Computed values

hexagonal La2O3, Ni-for-La substitution, charge -2, spin 1/2, about C1 symmetry, nucleus: La with 7 O at 2.37 to 2.75 Å, 4.63 Å from the atom with the most spin | hybrid DFT (HSE06) | atomic spin population (Voronoi partitioning): 0.003 electrons | site-projected net spin of p character (PAW sphere): 0.001 electrons | d-orbital spin population in the atom's PAW sphere: 0.001 electrons | f-projected spin magnetization within the atom's PAW sphere: 0.001 electrons
rutile TiO2 with 1 Dy for Ti and 1 interstitial H in 16 formula units, lowest arrangement found, stress-free, space group P1, the ideal rutile cell's axes a ≤ b | DFT-PBEsol (remark: the same calculation in r2SCAN+rVV10 missed its lab check; the rutile cell can't hold a distortion that may lower it; the cell is polar, so this may be a frozen ferroelectric's response; undoped rutile TiO2 comes out much too soft) | soft TO mode frequency for E ∥ a: 36 1/cm | soft TO mode frequency for E ∥ b: 47 1/cm | frequency of the soft mode polarized along c: 64 1/cm | soft-mode share of the a-axis lattice permittivity: 0.16 | proportion of the ionic dielectric response along b arising from the soft phonon: 0.37 | soft-mode fraction of the ionic dielectric constant along c: 0.30